First-principles data

Al₄HfZrC₅ [No. 8], Ge-for-Al substitution (site 2 of 4), on 1 of 12 sublattice sites
functional: RPBE
remark: doubtful: it includes the strain energy of another functional's geometry
substitution energy: 0.84 eV

ScInO₃ [No. 33]
functional: DFT-r2SCAN
E_mix (ref. In₂O₃ and Sc₂O₃, both Pbcn): 15.19 meV atom⁻¹

Tl2ClBr [R-3m]
functional: DFT-PBEsol
G_VRH: 7.44 GPa
isotropic Young's modulus in the Voigt–Reuss–Hill (VRH) scheme: 20.11 GPa
elastic stiffness constant C11: 32.82 GPa
elastic stiffness constant C12: 14.71 GPa
elastic stiffness constant C13: 20.47 GPa

Sc₄InN₅ [No. 87], Al-for-In substitution, on 1 of 4 sublattice sites
functional: DFT-PBEsol
calculated largest energy gap near the Fermi level: 0.785 eV
calculated occupied-unoccupied gap: 0.785 eV

Ti3NiO6 [R3], N substituting for O (site 1 of 2), 16.7% N
functional: DFT-PBE
total magnetic moment per cell: 1 Bohr magnetons
maximum atom-resolved spin moment: 0.971 Bohr magnetons

marcasite-type copper diselenide, S-for-Se substitution, dopant: S, 12.5%
functional: DFT-PBEsol
N(E) within ~0.4 eV of EF: 0.495 states/eV per atom

LaOI [P4/nmm], sheet, 1 layer
functional: PBE+D3(BJ)
heat of formation: -2.96 eV/atom

B2 WMo(110) surface, film 4.4 angstroms in thickness
functional: DFT-PBEsol
surface energy: 3.21 J/m2

Bi4S3Te3, As substituting for S (3-fold site) in a sheet, 1 in 6
functional: DFT (LDA)
remark: doubtful: the moment doesn't fit the electron count, so bands are partly filled on this k-mesh
total magnetic moment per cell: 0.781 Bohr magnetons
maximum atom-resolved spin moment: 0.099 Bohr magnetons

GeCrTe₃ [No. 148], two-dimensional (2D) nanosheet, 1-layer
functional: DFT-PBEsol
remark: doubtful: it includes the strain energy of another functional's geometry
heat of formation: -0.08 eV/atom

H4SnN2F2 [C2/m], sheet, 2 layers
functional: DFT (LDA)
calculated band gap: 3.38 eV

Fe5Co [Cmmm], (010) surface, 12.0 Å film
functional: MEAM (force field)
surface energy: 2.37 J/m2